crystal, system, method, remark, energy of the molecule beside the bond before it reacts (relative to the free gas and the empty glass) [eV]
amorphous phase of TiSi2O6, "reaction Si-O + NH3 → Si-NH2 + H-O of one molecule with one Si-O bond, at one 1.6 Å bond picked as typical, with the attacked Si bonded to 4 O, and the leaving O to 1 Si and 2 Ti at angles of 100° and 151° to the bond", r2SCAN+rVV10, not checked against measurements; a learned potential made the glass; other bonds change too; the search is unsure in glasses with a metal; includes a lasting rearrangement of the glass, -0.42
"silicon (amorphous, hydrogenated, 10 at.% H, cell formula H12Si108)", "reaction Si-Si + H2S → Si-SH + H-Si of one molecule with one Si-Si bond, at one 2.45 Å bond picked for a low product, with the attacked Si bonded to 1 H and 3 Si, and the leaving Si to 4 Si at angles of 109°, 119° and 122° to the bond", PBE0-D3(BJ) on r2SCAN+rVV10 geometries, not checked against measurements; a learned potential made the glass; some cells of the glass have a lower form, -0.58
amorphous phase of SnO2, "reaction Sn-O + H2 → Sn-H + H-O of one molecule with one Sn-O bond, at one 2.03 Å bond picked as typical, with the attacked Sn bonded to 6 O, and the leaving O to 3 Sn at angles of 107° and 127° to the bond", rev-vdW-DF2 on r2SCAN+rVV10 geometries, not checked against measurements; a learned potential made the glass; the search is unsure in glasses with a metal, 0.50
amorphous phase of InGaZnO4, "reaction Ga-O + NH3 → Ga-NH2 + H-O of one molecule with one Ga-O bond, at one 1.84 Å bond picked as typical, with the attacked Ga bonded to 4 O, and the leaving O to 2 Ga and 1 Zn at angles of 111° and 113° to the bond", r2SCAN on r2SCAN+rVV10 geometries, not checked against measurements; a learned potential made the glass; other bonds change too; the search is unsure in glasses with a metal, 1.38
amorphous SiOCN with 11 at.% H (Si40O40N18C10H14 model), "reaction Si-C + HBr → Si-Br + H-C of one molecule with one Si-C bond, at one 1.98 Å bond picked for a low transition state and for a low product, with the attacked Si bonded to 2 O, 1 N and 1 C, and the leaving C to 2 H and 2 Si at angles of 97°, 109° and 140° to the bond", rev-vdW-DF2 on r2SCAN+rVV10 geometries, not checked against measurements; the glass is a bond-switching model, -0.61
amorphous phase of WO3, "reaction W-O + NH3 → W-NH2 + H-O of one molecule with one W-O bond, at one 1.83 Å bond picked for a low product, with the attacked W bonded to 6 O, and the leaving O to 2 W at an angle of 112° to the bond", PBE0-D3(BJ) on r2SCAN+rVV10 geometries, "not checked against measurements; a learned potential made the glass; other bonds change too; its cells are open ones, with large voids; the search is unsure in glasses with a metal", -1.02
amorphous phase of As2Se3, "reaction As-Se + HCl → As-Cl + H-Se of one molecule with one As-Se bond, at one 2.43 Å bond picked for a low transition state and for a low product, with the attacked As bonded to 3 Se, and the leaving Se to 2 As at an angle of 88° to the bond", r2SCAN+rVV10, not checked against measurements; a learned potential made the glass, -0.06
amorphous TiO2, "reaction Ti-O + CH3OH → Ti-OCH3 + H-O of one molecule with one Ti-O bond, at one 1.84 Å bond picked for a low transition state, with the attacked Ti bonded to 6 O, and the leaving O to 2 Ti at an angle of 101° to the bond", PBE0-D3(BJ) on r2SCAN+rVV10 geometries, not checked against measurements; a learned potential made the glass; other bonds change too; the search is unsure in glasses with a metal; includes a lasting rearrangement of the glass, -0.08
amorphous phase of ZnSnO3, "reaction Sn-O + HF → Sn-F + H-O of one molecule with one Sn-O bond, at one 2.05 Å bond picked for a low transition state, with the attacked Sn bonded to 6 O, and the leaving O to 3 Sn at angles of 109° and 144° to the bond", rev-vdW-DF2 on r2SCAN+rVV10 geometries, not checked against measurements; a learned potential made the glass; the search is unsure in glasses with a metal; the energy may include a settling of the glass, -0.15
"a-SiOₓ (x = 1.75, Si40O70 model)", "reaction Si-Si + H2 → Si-H + H-Si of one molecule with one Si-Si bond, at one 2.33 Å bond picked for a low transition state and as typical, with the attacked Si bonded to 3 O and 1 Si, and the leaving Si to 2 O and 2 Si at angles of 103°, 113° and 114° to the bond", r2SCAN on r2SCAN+rVV10 geometries, not checked against measurements; the glass is a bond-switching model, -0.01
hydrogenated amorphous silicon carbide (SiC:H) with 42% H (modelled as Si40C44H60), "reaction Si-H + H2S → Si-SH + H2 of one molecule with one Si-H bond, at one 1.5 Å bond picked for a low transition state, with the attacked Si bonded to 1 H and 3 C, and the leaving H to 1 Si", PBE0-D3(BJ) on r2SCAN+rVV10 geometries, not checked against measurements; the glass is a bond-switching model, -0.15
OSG (SiCOH) with one methyl group per three Si atoms (modeled as Si30C10O55H30), "reaction Si-O + CH3OH → Si-OCH3 + H-O of one molecule with one Si-O bond, at one 1.62 Å bond picked as typical, with the attacked Si bonded to 4 O, and the leaving O to 2 Si at an angle of 136° to the bond", PBE0-D3(BJ) on r2SCAN+rVV10 geometries, not checked against measurements; the glass is a bond-switching model, 0.06
amorphous phase of Ta3N5, "reaction Ta-N + NH3 → Ta-NH2 + H-N of one molecule with one Ta-N bond, at one 1.97 Å bond picked for a low transition state, with the attacked Ta bonded to 5 N, and the leaving N to 3 Ta at angles of 100° and 135° to the bond", r2SCAN on r2SCAN+rVV10 geometries, not checked against measurements; a learned potential made the glass; other bonds change too; the search is unsure in glasses with a metal, 0.21
amorphous phase of ZrSiO4, "reaction Si-O + NH3 → Si-NH2 + H-O of one molecule with one Si-O bond, at one 1.64 Å bond picked as typical, with the attacked Si bonded to 4 O, and the leaving O to 2 Si at an angle of 120° to the bond", rev-vdW-DF2 on r2SCAN+rVV10 geometries, not checked against measurements; a learned potential made the glass; other bonds change too; the search is unsure in glasses with a metal, -0.42
amorphous phase of SrTiO3, "reaction Ti-O + NH3 → Ti-NH2 + H-O of one molecule with one Ti-O bond, at one 1.78 Å bond picked as typical, with the attacked Ti bonded to 4 O, and the leaving O to 1 Ti and 3 Sr at angles of 99°, 108° and 133° to the bond", r2SCAN+rVV10, not checked against measurements; a learned potential made the glass; other bonds change too; the search is unsure in glasses with a metal, 0.25
amorphous phase of Al3O3N, "reaction Al-O + H2 → Al-H + H-O of one molecule with one Al-O bond, at one 1.74 Å bond picked for a low transition state, with the attacked Al bonded to 3 O and 1 N, and the leaving O to 3 Al at angles of 117° and 126° to the bond", r2SCAN+rVV10, not checked against measurements; a learned potential made the glass; the search is unsure in glasses with a metal, 0.58
amorphous Hf2Si2O5N2, "reaction Hf-N + H2 → Hf-H + H-N of one molecule with one Hf-N bond, at one 2.01 Å bond picked for a low transition state, with the attacked Hf bonded to 3 O and 2 N, and the leaving N to 4 Hf at angles of 96°, 103° and 151° to the bond", r2SCAN on r2SCAN+rVV10 geometries, not checked against measurements; a learned potential made the glass; the search is unsure in glasses with a metal, 0.20
amorphous phase of ZrO2, "reaction Zr-O + CH3OH → Zr-OCH3 + H-O of one molecule with one Zr-O bond, at one 2.02 Å bond picked for a low transition state, with the attacked Zr bonded to 6 O, and the leaving O to 3 Zr at angles of 130° and 132° to the bond", PBE0-D3(BJ) on r2SCAN+rVV10 geometries, not checked against measurements; a learned potential made the glass; other bonds change too; the search is unsure in glasses with a metal, 0.37
amorphous LaAlO3, "reaction Al-O + H2S → Al-SH + H-O of one molecule with one Al-O bond, at one 1.73 Å bond picked for a low transition state, with the attacked Al bonded to 4 O, and the leaving O to 2 Al and 1 La at angles of 114° and 138° to the bond", r2SCAN+rVV10, not checked against measurements; a learned potential made the glass; other bonds change too; the search is unsure in glasses with a metal; includes a lasting rearrangement of the glass, 1.01
SiO2 glass of ordinary density modelled by the bond-switching method, "reaction Si-O + H2 → Si-H + H-O of one molecule with one Si-O bond, at one 1.6 Å bond picked as typical, with the attacked Si bonded to 4 O, and the leaving O to 2 Si at an angle of 147° to the bond", PBE0-D3(BJ) on r2SCAN+rVV10 geometries, not checked against measurements; the glass is a bond-switching model, -0.14
amorphous phase of La2Si2O7, "reaction La-O + NH3 → La-NH2 + H-O of one molecule with one La-O bond, at one 2.68 Å bond picked as typical, with the attacked La bonded to 7 O, and the leaving O to 1 Si and 3 La at angles of 88°, 102° and 105° to the bond", PBE0-D3(BJ) on r2SCAN+rVV10 geometries, not checked against measurements; a learned potential made the glass; other bonds change too; the search is unsure in glasses with a metal; includes a lasting rearrangement of the glass, 0.86
amorphous phase of GeO2, "reaction Ge-O + HCl → Ge-Cl + H-O of one molecule with one Ge-O bond, at one 1.74 Å bond picked as typical, with the attacked Ge bonded to 4 O, and the leaving O to 2 Ge at an angle of 126° to the bond", PBE0-D3(BJ) on r2SCAN+rVV10 geometries, not checked against measurements; a learned potential made the glass, -0.14
amorphous phase of Zr2Al2O7, "reaction Zr-O + NH3 → Zr-NH2 + H-O of one molecule with one Zr-O bond, at one 2.17 Å bond picked as typical, with the attacked Zr bonded to 8 O, and the leaving O to 1 Al and 2 Zr at angles of 97° and 112° to the bond", r2SCAN on r2SCAN+rVV10 geometries, not checked against measurements; a learned potential made the glass; other bonds change too; the search is unsure in glasses with a metal, 1.54
amorphous phase of Al2SiO5, "reaction Si-O + H2 → Si-H + H-O of one molecule with one Si-O bond, at one 1.61 Å bond picked for a low product, with the attacked Si bonded to 4 O, and the leaving O to 1 Si and 1 Al at an angle of 113° to the bond", r2SCAN+rVV10, not checked against measurements; a learned potential made the glass; other bonds change too; the search is unsure in glasses with a metal, -0.18
amorphous phase of GeSe, "reaction Ge-Ge + HF → Ge-F + H-Ge of one molecule with one Ge-Ge bond, at one 2.53 Å bond picked as typical, with the attacked Ge bonded to 2 Se and 2 Ge, and the leaving Ge to 2 Se and 2 Ge at angles of 95°, 108° and 139° to the bond", r2SCAN on r2SCAN+rVV10 geometries, not checked against measurements; a learned potential made the glass, -0.12
amorphous phase of GeSe2, "reaction Se-Se + HCl → Se-Cl + H-Se of one molecule with one Se-Se bond, at one 2.35 Å bond picked as typical, with the attacked Se bonded to 1 Se and 1 Ge, and the leaving Se to 1 Se and 1 Ge at an angle of 96° to the bond", rev-vdW-DF2 on r2SCAN+rVV10 geometries, not checked against measurements; a learned potential made the glass, -0.25
Si32P4O74 supercell representing PSG with Si/P = 8, "reaction P=O + HCl → P(Cl)-OH of one molecule with one P=O bond, at one 1.45 Å bond picked as typical, with the attacked P bonded to O at 1.45, O at 1.55, O at 1.55 and O at 1.59 Å, and the double bond's O to 1 P", PBE0-D3(BJ) on r2SCAN+rVV10 geometries, not checked against measurements; the glass is a bond-switching model, -0.28
amorphous phase of Si2N2O, "reaction Si-N + H2S → Si-SH + H-N of one molecule with one Si-N bond, at one 1.75 Å bond picked as typical, with the attacked Si bonded to 1 O and 3 N, and the leaving N to 3 Si at angles of 87° and 134° to the bond", r2SCAN+rVV10, not checked against measurements; a learned potential made the glass, 0.03
amorphous Y2O3, "reaction Y-O + NH3 → Y-NH2 + H-O of one molecule with one Y-O bond, at one 2.16 Å bond picked as typical, with the attacked Y bonded to 6 O, and the leaving O to 4 Y at angles of 87°, 100° and 105° to the bond", rev-vdW-DF2 on r2SCAN+rVV10 geometries, not checked against measurements; a learned potential made the glass; other bonds change too; the search is unsure in glasses with a metal; includes a lasting rearrangement of the glass, 1.62
amorphous SiBCN with 8 at.% H (Si28B24N54C8H10 model), "reaction Si-C + CH3OH → Si-OCH3 + H-C of one molecule with one Si-C bond, at one 1.82 Å bond picked for a low transition state, with the attacked Si bonded to 3 N and 1 C, and the leaving C to 1 B and 2 Si at angles of 106° and 133° to the bond", rev-vdW-DF2 on r2SCAN+rVV10 geometries, not checked against measurements; the glass is a bond-switching model; other bonds change too; this glass's gap and easiest reactions may be those of defects; counted from a lower form of the glass, -0.73
amorphous phase of GeS2, "reaction S-S + HBr → S-Br + H-S of one molecule with one S-S bond, at one 2.06 Å bond picked as typical, with the attacked S bonded to 1 S and 1 Ge, and the leaving S to 1 S and 1 Ge at an angle of 102° to the bond", PBE0-D3(BJ) on r2SCAN+rVV10 geometries, not checked against measurements; a learned potential made the glass, -0.53
SiO2 glass with six Si atoms per OH group (represented by Si36O75H6), "reaction Si-OH + CH3OH → Si-OCH3 + H2O of one molecule with one Si-OH bond, at one 1.61 Å bond picked for a low transition state, with the attacked Si bonded to 4 O, and the leaving O to 1 H and 1 Si at an angle of 120° to the bond", rev-vdW-DF2 on r2SCAN+rVV10 geometries, not checked against measurements; the glass is a bond-switching model, -0.46